Computed values

1. eta2-AlCu, silver replacing copper (site 3 of 3), 1 of 15 replaced: LDA unit-cell parameter a 11.91 Å, unit-cell parameter b 4.034 Å, lattice parameter c 6.824 Å, average distance from the impurity site to the 11 nearest atoms 2.621 Å, atomic volume change ΔΩ/Ω_0 1.770 %
2. rhombohedral CsGeBr3 in R3m, Sb substituting for Ge, 1 in 7: PBEsol unit-cell parameter a 7.786 Å, lattice parameter c 9.521 Å, average distance from the impurity site to the 6 nearest atoms 2.802 Å, atomic volume change ΔΩ/Ω_0 -0.347 %
3. 2H-MoS2, iron replacing molybdenum, 1 of 8 replaced: PBE+D3(BJ) unit-cell parameter a 3.146 Å, lattice parameter c 12.01 Å, average distance from the impurity site to the 6 nearest atoms 2.323 Å, atomic volume change ΔΩ/Ω_0 -0.588 %
4. monoclinic BiSbTe3 in P2/m: PBE+D3(BJ) unit-cell parameter a 7.506 Å, unit-cell parameter b 4.325 Å, lattice parameter c 10.30 Å, density 7.308 g cm⁻³, mean NN distance 3.053 Å, conventional-cell β 104.1 deg
5. rhombohedral HfNb3C4 in R-3m, molybdenum replacing niobium (site 2 of 2), 1 of 12 replaced: PBEsol unit-cell parameter a 3.167 Å, lattice parameter c 31.00 Å, average distance from the impurity site to the 6 nearest atoms 2.220 Å, atomic volume change ΔΩ/Ω_0 -0.495 %
6. tetragonal AgFeAs in P4/nmm: PBE unit-cell parameter a 3.912 Å, lattice parameter c 6.117 Å, density 8.466 g cm⁻³, mean NN distance 2.451 Å, minimum interatomic distance 2.357 Å
7. rhombohedral Sb2SSeTe in R3m, tin replacing antimony (3-fold site), 1 of 14 replaced: PBE+D3(BJ) unit-cell parameter a 4.055 Å, lattice parameter c 28.28 Å, average distance from the impurity site to the 3 nearest atoms 2.723 Å, atomic volume change ΔΩ/Ω_0 -0.493 %
8. orthorhombic NiFe in Cmmm, chromium replacing iron (site 1 of 2), 1 of 18 replaced: PBE (remark: doubtful) unit-cell parameter a 3.591 Å, unit-cell parameter b 10.71 Å, lattice parameter c 3.541 Å, average distance from the impurity site to the 12 nearest atoms 2.517 Å, atomic volume change ΔΩ/Ω_0 -0.166 %
9. cubic CoFe2O4 in Fd-3m: PBEsol unit-cell parameter a 8.017 Å, density 6.050 g cm⁻³, mean NN distance 1.896 Å, mean Co–neighbor distance (4 nearest neighbors) 1.885 Å [experimental value: a = 8.38 Å (spinel, 293 K), density 5.32 g/cm³ (inverse spinel)]
10. rhombohedral SbI3, lead replacing antimony, 1 of 8 replaced: r2SCAN+D3(BJ) unit-cell parameter a 7.447 Å, lattice parameter c 20.82 Å, average distance from the impurity site to the 6 nearest atoms 3.183 Å, atomic volume change ΔΩ/Ω_0 0.013 %
11. zinc-blende ZnS in F-43m, arsenic replacing sulfur, 1 of 16 replaced: r2SCAN unit-cell parameter a 5.402 Å, average distance from the impurity site to the 4 nearest atoms 2.378 Å, atomic volume change ΔΩ/Ω_0 0.955 %
12. rhombohedral PbBi2SnO6 in R3, lanthanum replacing bismuth (site 2 of 2), 1 of 8 replaced: LDA unit-cell parameter a 5.990 Å
13. monoclinic ZrSnSe4 in P2/m, -3% biaxial strain in the (100) plane (hexagonal {0001}): PBE+D3(BJ) unit-cell parameter a 6.132 Å, unit-cell parameter b 3.657 Å, lattice parameter c 6.509 Å
14. tetragonal Li2PbGeS4 in I-42m, silicon replacing germanium, 1 of 4 replaced: r2SCAN unit-cell parameter a 6.503 Å, lattice parameter c 7.847 Å, average distance from the impurity site to the 4 nearest atoms 2.133 Å, atomic volume change ΔΩ/Ω_0 -0.737 %
15. tetragonal ordered AlP0.5Sb0.5 in P-4m2, germanium replacing aluminum, 1 of 16 replaced: PBE unit-cell parameter a 4.151 Å, lattice parameter c 5.862 Å, average distance from the impurity site to the 4 nearest atoms 2.606 Å, atomic volume change ΔΩ/Ω_0 0.450 %
16. Ti3CrN4 in P4/mmm: r2SCAN unit-cell parameter a 2.988 Å, lattice parameter c 8.422 Å
17. HfSSe, sheet: PBEsol unit-cell parameter a 3.653 Å, geometric thickness (center to center of the outermost atoms) 3.021 Å
18. tetragonal InAs in I-4m2, sulfur replacing arsenic, -1% equibiaxial strain parallel to (001), S doping level 6.25%: PBE unit-cell parameter a 4.322 Å, lattice parameter c 6.295 Å, average distance from the impurity site to the 4 nearest atoms 2.692 Å, atomic volume change ΔΩ/Ω_0 0.355 %
19. monoclinic Ag3Cu5O4 in Cm, lead replacing copper (site 1 of 4), 20% Pb doping: PBEsol (remark: doubtful) unit-cell parameter a 6.187 Å, unit-cell parameter b 5.843 Å
20. FeB in Cmcm, Cr substituting for Fe, 12.5% Cr: PBEsol unit-cell parameter a 2.843 Å, unit-cell parameter b 7.486 Å, lattice parameter c 2.947 Å, average distance from the impurity site to the 7 nearest atoms 2.139 Å, atomic volume change ΔΩ/Ω_0 1.140 %
21. SiGe in R3m: PBE unit-cell parameter a 3.961 Å, lattice parameter c 38.81 Å
22. rhombohedral ordered Ta0.6Nb0.4C in R-3m: PBE unit-cell parameter a 3.168 Å, lattice parameter c 38.80 Å
23. cuprite Cu2O: PBE unit-cell parameter a 4.308 Å [experimental value: a = 4.27 Å (cuprite)]
24. triclinic ordered Ga0.75Al0.25P in P1: r2SCAN unit-cell parameter a 3.859 Å, unit-cell parameter b 6.683 Å, lattice parameter c 6.683 Å
25. MoSeTe in P-6m2, P substituting for Te, 1 in 8: rev-vdW-DF2 unit-cell parameter a 3.380 Å, lattice parameter c 13.49 Å, average distance from the impurity site to the 3 nearest atoms 2.431 Å, atomic volume change ΔΩ/Ω_0 -2.353 %
26. WSe2, sheet: PBE unit-cell parameter a 3.320 Å, geometric thickness (center to center of the outermost atoms) 3.357 Å
27. trigonal ordered Ga0.75Al0.25Sb in P3m1, tin replacing antimony (site 2 of 4), 6.25% Sn doping: r2SCAN unit-cell parameter a 4.327 Å, lattice parameter c 14.31 Å, average distance from the impurity site to the 4 nearest atoms 2.620 Å, atomic volume change ΔΩ/Ω_0 -0.077 %
28. monoclinic ordered Ge0.2Si0.8 in Cm: r2SCAN unit-cell parameter a 6.712 Å, unit-cell parameter b 3.875 Å, lattice parameter c 15.97 Å
29. tetragonal Au3Ag2Cu7 in P-4m2, manganese replacing copper (site 2 of 4), 14.3% Mn doping: PBEsol unit-cell parameter a 3.804 Å, lattice parameter c 11.58 Å, average distance from the impurity site to the 12 nearest atoms 2.747 Å, atomic volume change ΔΩ/Ω_0 1.827 %
30. tetragonal RuAl2 in I4/mmm: r2SCAN unit-cell parameter a 3.123 Å, lattice parameter c 8.434 Å
31. Pb2ZrTiO6 in P4mm, Al substituting for Pb, 1 in 6: PBEsol unit-cell parameter a 5.665 Å, lattice parameter c 4.205 Å, average distance from the impurity site to the 4 nearest atoms 1.819 Å, atomic volume change ΔΩ/Ω_0 -0.280 %
32. HfRe2 in P63/mmc: PBEsol unit-cell parameter a 5.224 Å, lattice parameter c 8.562 Å, density 18.09 g cm⁻³, mean NN distance 2.721 Å, minimum interatomic distance 2.533 Å [experimental value: a = 5.258, c = 8.611 Å (C14)]